Computed values

reaction Cu(hfac)(vtms)(g) + 2 Al(CH3)3(g) → CuAl(s) + Al(hfac)(CH3)2(g) + vtms(g) + 1/2 CH3CCH(g) + 5/2 CH4(g), hfac: hexafluoroacetylacetonate, vtms: vinyltrimethylsilane, SiC5H12 | RPBE//rev-vdW-DF2 (remark: this method missed its lab check, putting depositions too far uphill) | ΔE_elec of reaction: -2.55 eV | ΔrG at 200 °C, pi = 1 bar for every gas: -3.45 eV | ΔrG at 300 °C, pi = 1 bar for every gas: -3.64 eV | ΔrG at 400 °C, pi = 1 bar for every gas: -3.82 eV
gas-phase protolysis SiH(CH3)3 + CH3C(O)OH → SiH(CH3)2(OC(CH3)(O)) + CH4 | transition-state theory with Eckart tunneling on PW6B95-D3(BJ)//ωB97X-D3(BJ) (remark: the same calculation in ωB97M-V missed its lab check on rates) | log10 of the bimolecular rate constant in cm³/(molecule·s) at 100 °C (high-pressure limit): -36.3 | log10 of the bimolecular rate constant in cm³/(molecule·s) at 200 °C (high-pressure limit): -31.9 | log10 of the bimolecular rate constant in cm³/(molecule·s) at 300 °C (high-pressure limit): -29.0 | log10 of the bimolecular rate constant in cm³/(molecule·s) at 400 °C (high-pressure limit): -26.9
an extra La atom in amorphous Ir45Ta55, relaxed from the largest voids, mean over sites | PBEsol on r2SCAN geometries (remark: not checked against measurements; a learned potential made the glass) | incorporation energy with respect to bulk La: 1.57 eV
HfO2(001) (monoclinic, hydroxylated, 7.6 bridging OH/nm²), band of the Mo-O stretch of O bonded to Hf and Mo (one mode per cell) at the reacting site after the step O-H* + O-MoO2Cl* → (O)2MoO2* + HCl (earlier: MoO2Cl2 binds at O-H and loses Cl as HCl), A_cell = 1.1 nm² | r2SCAN+rVV10 (remark: not checked against measurements; the product may have lower forms) | integrated IR absorption intensity per cell, polarised along the surface normal: 26 km/mol
H in place of one Ir atom 3.8 Å below the Ir(100) surface, H sits at the side of the vacancy, whose formation is included | rev-vdW-DF2 (remark: this method missed its lab check on pure metals; the real surface reconstructs, unlike this one) | substitution energy of H for Ir, H from gaseous ½ H2, Ir returned to solid Ir: 2.13 eV
clean Rh(111) single-crystal surface, ordered monolayer of the alkyne C8H6 (R-C≡CH → RCC* + ½ H2, R = phenyl), 3.22 molecules/nm², 1 per cell | rev-vdW-DF2 | avg. no. of bonds to substrate: 5 per molecule | mean C_ads–Rh_surf bond length: 2.06 Å
CH3F(a) → CH3(a) + F(a) on CoSi2(110)-Co/Si | harmonic transition-state theory on rev-vdW-DF2 (remark: this method missed its lab check on barriers) | decadic logarithm of the forward rate coefficient in s⁻¹ at 200 °C: 4.3 | decadic logarithm of the forward rate coefficient in s⁻¹ at 300 °C: 5.8 | decadic logarithm of the forward rate coefficient in s⁻¹ at 400 °C: 6.8 | log10(k_rev/s⁻¹) at 300 °C, per site at unit coverages: -9.5 | log10 of the reactive sticking probability at 300 °C: -6.6
α-cristobalite SiO2(101) with 2.4 OSiMe3 and 2.4 OH per nm², C atom (in a molecule with no bond to the surface; bonded to 3 H and C) of intact adsorbed BuPO3H2, coverage 0.61 per nm² | r2SCAN+rVV10 (remark: one of several forms of this termination) | carbon–hydrogen bond length: 1.09 Å | bonded C–C distance: 1.52 Å | z coordinate relative to the highest non-hydrogen atom of the slab without adsorbate: 2.6 Å
α-Al2O3 (No. 167), Al-site Rh, charge -2, spin 1, about C3 symmetry, nucleus: Rh with 6 O at 2.13 to 2.27 Å, part of the defect and with the most spin | r2SCAN on HSE06 geometries (remark: transition-metal guests' couplings missed their lab check; the orbital term is left out, and may be large) | A_iso(¹⁰³Rh): 82.9 MHz | anisotropic ¹⁰³Rh hyperfine constant b (A∥ = a + 2b): 1.29 MHz
amorphous In-Zn oxide (In:Zn = 5:1), Zn atom (bonded to 4 O; 3.73 Å from the defect) at an O vacancy holding one H (charge -1; as H on metal; the missing O was bonded to 4 In; nearest metals In at 1.9 Å, In at 2.0 Å, In at 2.3 Å, In at 2.9 Å and Zn at 3.7 Å) | LAK on r2SCAN geometries (remark: such values missed their lab check; a learned potential made the glass; it may ionize in a larger cell; metals trap two of the electrons, and in HSE06 such forms are almost never as stable as charge +1) | ⁶⁷Zn NMR quadrupolar coupling parameter C_Q: -18.9 MHz
amorphous ZrSiO4, one H2O molecule, at one cell's lowest site, centred 2.35 Å from the nearest atom of the undisturbed glass, closest contact H to O 1.55 Å, at rest | r2SCAN+rVV10 (remark: a learned potential made the glass; for the intact gas, which may also react with the glass) | rigid-host harmonic frequency ω of guest mode 7 (in descending order of frequency): 390 1/cm | rigid-host harmonic frequency ω of guest mode 8 (in descending order of frequency): 350 1/cm | rigid-host harmonic frequency ω of guest mode 9 (in descending order of frequency): 160 1/cm
amorphous SiOₓ with x = 1.5 (modelled as Si44O66), reaction Si-O + NH3 → Si-NH2 + H-O of one molecule with one Si-O bond, at one 1.62 Å bond picked as typical, with the attacked Si bonded to 3 O and 1 Si, and the leaving O to 2 Si at an angle of 150° to the bond | transition-state theory on r2SCAN+rVV10 (remark: not checked against measurements; the glass is a bond-switching model; no tunnelling or back reaction) | log10 of the frequency factor in s⁻¹ at 25 °C, zero-point term included: 11.7 | log₁₀ k (k in s⁻¹, from the reactant complex, 400 °C): -7.2 | base-10 logarithm of the per-bond reaction rate in s⁻¹ under equilibrium with the gas phase (p = 1 bar, T = 400 °C): -9.6 | log10 of the frequency factor in s⁻¹ at 400 °C, zero-point term included: 10.9 | log₁₀ k (k in s⁻¹, from the reactant complex, 900 °C): 0.3 | base-10 logarithm of the per-bond reaction rate in s⁻¹ under equilibrium with the gas phase (p = 1 bar, T = 900 °C): -3.4
PDMAT precursor on a clean Ta(110) surface, associative (non-dissociative) adsorption at 0.81 nm⁻² | r2SCAN+rVV10 (remark: partly dissociated, with a bond stretched by over 18%; at best metastable, as a reacted form is lower in r2SCAN+rVV10) | q_ads (Bader, net): -1.11 e | change in work function on adsorption (ΔΦ): -2.09 eV
rutile TiO2 (No. 136), O vacancy defect, overall spin moment 0 μB when the defect charge is +2, 1 μB when it is +1 | HSE06 (remark: depends on the cell's size; the host also self-traps holes; from an extrapolated curve; such barriers missed their lab check, and real ones can be far lower) | hole capture barrier from Marcus theory (initial charge state +1): 1.33 eV
adsorbed H2 on the Al-terminated (100) surface of RuAl at a preadsorbed Al coverage of 14.9 atoms nm⁻², lateral cell area: 1.07 nm² | rev-vdW-DF2 (remark: this method missed its lab check on clean surfaces; the layer is metastable) | chemisorption or physisorption energy (negative if bound): -0.06 eV | change in adsorbate binding energy from the clean surface (positive = weakened, negative = strengthened): -0.01 eV
breaking of the Ta-O bond in a cluster model of Ta2O5, TaO(OH)2-OTaO(OH)2, on reaction with H3PO4 in the aqueous phase, 1 supplementary explicit water, [etchant] 1 mol/L, the new group coordinating to the metal as the first step | LC-ωPBE-D3(BJ)/SMD//B3LYP-D4 (remark: this method missed its lab check; in ωB97M-V/SMD it lies below a neighboring minimum, so is no barrier from that side; includes the metal's uptake of water; the metal may hold too few waters; forms with a further bridge, which can be much lower, were left out) | first transition-state free energy referenced to the reactants at infinite separation (tantalum–oxygen bond formation, 25 °C): -42.9 kJ/mol
AlN(10-10) with one NH2 on each surface Al atom and one H on each surface N atom, O atom (bonded to Mo; accepting an H bond from N; one of 2 alike) of intact adsorbed MoO2Cl2, at a coverage of 1.08/nm² | r2SCAN ΔSCF on r2SCAN+rVV10 geometries (remark: not checked against measurements; less sure, as electrons probably drifted into a level that the hole pulls down) | O 1s XPS chemical shift referenced to the O atom bonded to Mo in the free MoO2Cl2 molecule: -3.66 eV | final-state term of ΔBE(O 1s) vs. gas-phase MoO2Cl2 (reference O bonded to Mo): -1.40 eV
Si2Cl6* splitting into 2 SiCl3* on Si-terminated TaSi2(10-12) precovered with 5.2 I per nm², lateral cell area: 1.53 nm² | rev-vdW-DF2 (remark: this method missed its lab check on clean surfaces' barriers; only an estimate, as no saddle converged; it binds differently on the clean surface) | ΔEa,app (covered − clean), with gas-phase reference states: 1.57 eV
InGaZnO4 in the amorphous phase, Ga atom (neighbours O at 1.83, 1.89 and 1.94 Å; nearest metal Zn at 2.87 Å; 1.92 Å from the defect) with the most spin in its sphere at an O vacancy holding one H (charge 0; as H on metal; the missing O was bonded to 1 Ga and 2 Zn; nearest metals Ga at 1.9 Å, Zn at 1.9 Å, Zn at 2.2 Å, Zn at 3.4 Å and Ga at 3.8 Å) | r²SCAN (remark: not checked against measurements; a learned potential made the glass; it may ionize in a larger cell; this method's Ga and In couplings were 30 to 70% too small in two measured radicals; the isotropic part lacks core polarization; this form is never the stable one in HSE06) | A_iso(⁶⁹Ga): 3436 MHz | smallest-magnitude principal value of the ⁶⁹Ga hyperfine tensor: 3372 MHz | intermediate-magnitude principal value of the ⁶⁹Ga hyperfine tensor: 3374 MHz | largest-magnitude principal component of the gallium-69 hyperfine interaction: 3563 MHz
PbSe (Fm-3m), (110) surface, 17.5 Å slab, with a stepped cut in a cell of 6.18 × 8.74 Å, for the Se atom 2.02 Å below the outermost atom | r²SCAN | partial charge from Bader analysis: -0.92 e | minimum Se-Pb distance: 2.841 Å
interstitial O near the interface of Si2N2O on Si(001), 8.2 Å into the Si from interface 1, bonded to 2 Si at charge 0, Fermi level at the VBM of Si, against O2 molecules | HSE06 (remark: one site in one model; not checked against measurements) | formation energy of the 0 charge state: -2.68 eV
sublimation Al2(C8H18As)2(Et)4(s) → Al2(C8H18As)2(Et)4(g) (C8H18As has SMILES CC(C)(C)[As-]C(C)(C)C), hypothetical P2/c molecular crystal with 2 formula units in the primitive cell, packing taken from the In analog | r2SCAN+rVV10//rev-vdW-DF2 (remark: the same calculation in rev-vdW-DF2 missed its lab check on differences between like compounds) | electronic energy change on sublimation (no vibrational terms): 159.0 kJ/mol | subl. enthalpy (298 K, ΔE_static − 2RT approximation): 154.0 kJ/mol
diamond cubic Si (No. 227), Ge-N pair (Ge(Si)–N(i)), total magnetic moment 1 μB for q = 0 and 0 μB for q = -1, metastable configuration at q = 0 | HISS (remark: such values missed their lab check) | relaxation energy in charge state 0, from the equilibrium geometry of charge state -1: 0.18 eV | S (q = 0, from the q = -1 geometry): 7.5 | effective phonon frequency ħΩ for charge state 0 in the 0/-1 configuration coordinate diagram: 24 meV | relaxation energy in charge state -1, from the equilibrium geometry of charge state 0: 0.19 eV | S (q = -1, from the q = 0 geometry): 10 | effective phonon frequency ħΩ for charge state -1 in the 0/-1 configuration coordinate diagram: 18 meV
the aqueous cleavage of the In-P bond of In(OH)2(H2O)-PH2 (a cluster model of InP) by HF, 1 further explicit water, etchant at 1 mol/L, a path on which the metal first binds the new group | ωB97M-V/C-PCM//B3LYP-D4 (remark: this method missed its lab check; includes the metal's uptake of water; the metal may hold too few waters) | Gibbs free energy of the reactant complex relative to the separated reactants at 25 °C: -18.9 kJ/mol | Gibbs free energy change from the isolated reactants to the first transition state, which involves hydrogen transfer, at 25 °C: 65.3 kJ/mol | Gibbs free energy of Int-1 referenced to reactants at infinite separation, bond whole, no new group besides water on the metal, T = 25 °C: 27.7 kJ/mol | Gibbs energy of the In–F bond-forming transition state (TS2) at 25 °C measured from the reactants at infinite separation: 59.7 kJ/mol | Gibbs free energy of the second intermediate (bond intact, new non-water ligand on the metal) relative to the separated reactants at 25 °C: -1.6 kJ/mol | Gibbs free energy of TS3 (In-P bond cleavage) relative to the separated reactants at 25 °C: 1.4 kJ/mol
Ag_n (n = 5) on O-precovered W(110) (½ ML O in threefold hollows, 2×1 periodicity), most stable cluster geometry obtained, surface reaction not included | r2SCAN+rVV10 (remark: this method missed its lab check; a larger cell may hold a lower, longer shape) | average adatom–adatom binding energy per atom of the cluster, isolated-adatom reference (positive = attractive): 0.00 eV | ΔE for detaching one adatom to infinite separation on the surface: -0.07 eV | E_f/atom, referenced to the bulk metal: 0.66 eV | binding energy per atom relative to free atoms (positive = bound): 2.51 eV | energy to split into supported clusters of 3 and 2 atoms: -0.73 eV
amorphous In-Zn-O with In:Zn = 1:1, O atom (bonded to 1 In and 3 Zn; 3.73 Å from the defect) at interstitial H (charge -1; as a hydroxyl; nearest metals In at 2.6 Å, Zn at 2.6 Å, In at 2.6 Å, In at 2.9 Å and Zn at 2.9 Å) | r²SCAN (remark: such values missed their lab check; a learned potential made the glass; metals trap two of the electrons, and in HSE06 such forms are almost never as stable as charge +1; includes a lasting rearrangement of the glass) | ¹⁷O quadrupolar coupling constant C_Q: 3.61 MHz | quadrupole asymmetry parameter η: 0.40
reaction of neutral HF with Si(OH)3-CF3 in water that breaks the Si-C bond (cluster model of an as-made or post-plasma low-k film), plus 3 explicit H2O, etchant conc. 1 M, proceeding associatively | LC-ωPBE-D3(BJ)/SMD//B3LYP-D4 (remark: this method missed its lab check; the change with temperature is unreliable) | log10 of the per-bond transition state theory rate in s⁻¹ at 80 °C in 1 M etchant: -2.3
cubic GaSb, Ga-site Cu, overall spin moment 1 μB when the defect charge is -1, 0 μB when it is -2 | DD-r2SCAN (remark: depends on the cell's size) | E(-/2-) - E_VBM: 0.28 eV | E_CBM - E(-/2-): 0.43 eV
an O vacancy near the interface of amorphous ZrO2 on amorphous Al2O3, 1.9 Å into the amorphous Al2O3 from interface 1 | HISS (remark: one site in one model; one charge is only metastable; includes a wider rearrangement of the stack; a lower structure may be missing; the same calculation in HSE06 missed its lab check) | Fermi level above the amorphous ZrO2 VBM at which charge states +2 and +1 have equal formation energy: 6.90 eV
rutile GeO2, Zr-vacancy pair (Zr(Ge)–Vac(Ge)), ground-state configuration along the migration path | HSE06 (remark: a rival form or path lies close; not checked against measurements) | V_rel (q = -4, EF = VBM): 22.2 Å^3 | relaxation volume ΔV_rel of the -4 charge state, Fermi energy at the conduction band edge: -11.7 Å^3
first TS of acid hydrolysis of the Ge–Si bond of GeH(OH)2–SiH3 (SiGe cluster model) with H3O⁺ in aqueous solution, 3 further explicit waters, etchant at 1 mol/L, dissociative path; at this point: Ge-Si breaks and H transfer | B3LYP-D4/C-PCM | Ge–Si distance to the leaving group: 2.674 Å | imaginary frequency (absolute value): 1232 1/cm
O vacancy with added 2 F near the interface of SiO2 on Si0.5Ge0.5(001) strained to Si, located in Si0.5Ge0.5, interface 1 at a distance of 0.3 Å | HISS (remark: one site in one model; not checked against measurements) | binding energy of 2 F relative to free atoms (positive = bound), in charge state 0 before and after: 9.86 eV | binding energy of 2 F atoms with respect to free atoms, positive for bound, Fermi level at the Si0.5Ge0.5 valence-band edge: 9.86 eV | binding energy of 2 F atoms with respect to free atoms, positive for bound, Fermi level at the middle of the Si0.5Ge0.5 band gap: 9.86 eV | energy released on binding 2 free F atoms, EF = E_CBM of Si0.5Ge0.5: 9.86 eV